First-principles data

gaseous BeF2⁺, doublet, cation of: beryllium difluoride / ωB97X-D3(BJ) / Be-F distance (center to ligand): 1.436 Å / F-Be-F angle: 96 degrees